Calculations on one impact of a neutral 75 eV Ar atom on chlorine-terminated silicon (100) in the 2×1 reconstruction (one Cl at each end of every dimer) (perpendicular incidence, target point 0.1 Å from the highest Si, line 0.75 Å from Cl lying 1.9 Å above the top and 0.10 Å from Si lying at the top, substrate at 0 K) with PBEsol on r2SCAN geometries (remark: not checked against measurements; not converged with the k-mesh; a longer run might end differently; one trajectory, not a mean) yield a net energy change of the relaxed slab plus any departed species at rest, relative to the pristine slab and the free projectile of 10.19 eV. Calculations on one impact of a neutral 25 eV Ar atom on α-quartz SiO2(0001) with 9.7 geminal silanols/nm² and 5.6 added HF/nm² (perpendicular incidence, aimed 0.1 Å off the highest Si atom, path 0.63 Å from O (3.1 Å above the top) and 0.63 Å from H (2.6 Å above the top), substrate at 0 K) with PBEsol on r2SCAN geometries (remark: not checked against measurements; a longer run might end differently; one trajectory, not a mean) yield a net energy change of the relaxed slab plus any departed species at rest, relative to the pristine slab and the free projectile of 2.25 eV.